Cs2RbGaF6 (Fm-3m) by PET-OMAD-S (machine-learned potential) -> Hill shear modulus 15.48 GPa, VRH-averaged elastic modulus E 40.79 GPa, elastic constant C11 75.86 GPa, elastic constant C12 17.91 GPa, elastic constant C44 9.90 GPa, VRH Poisson's ratio 0.317